| Crystal | System | Theory | Remark | Result |
|---|---|---|---|---|
| N_O in a-Ga<sub>2</sub>O<sub>3</sub> | charge -1, as a nitride ion, with N bonded to Ga at 1.84 Å, Ga at 1.84 Å, Ga at 1.88 Å | r2SCAN | a learned potential made the glass | largest harmonic vibrational wavenumber with only the defect atoms free to move 724 cm⁻¹; Bader charge on that N atom -1.60 e |
| Σ3 (552)/(112)[1-10] asymmetric tilt GB in RhAl with the CsCl structure | - | r2SCAN | - | nearest-neighbor Al-Al distance (shortest) 2.41 Å; minimum Al-Rh distance 2.40 Å; nearest-neighbor Rh-Rh distance (shortest) 2.85 Å |
| aqueous ionization of [In(C<sub>4</sub>H<sub>4</sub>O<sub>6</sub>)(H<sub>2</sub>O)<sub>4</sub>]⁺ to [In(C<sub>4</sub>H<sub>4</sub>O<sub>6</sub>)(OH)(H<sub>2</sub>O)<sub>2</sub>] and H⁺ accompanied by H<sub>2</sub>O loss | ligand, in any protonation state: L-tartrate | LC-ωPBE-D3(BJ)/SMD//B3LYP-D4 with no outer waters and a literature proton hydration energy | the same calculation in ωB97M-V/SMD missed its lab check; the method's mean absolute error on like measurements is 4.1 log units | acid dissociation constant (pKa) at 25 °C 2.0 |
| amorphous In-Ga oxide (In:Ga = 2:1) | O atom (bonded to 3 In and 1 Ga; 3.16 Å from the defect) at an O vacancy (charge 0; the missing O was bonded to 2 In and 1 Ga; nearest metals In at 1.5 Å, In at 1.8 Å, Ga at 1.9 Å, Ga at 3.5 Å and In at 3.6 Å) | LAK on r2SCAN geometries | such values missed their lab check; a learned potential made the glass | C_Q(¹⁷O) 1.14 MHz |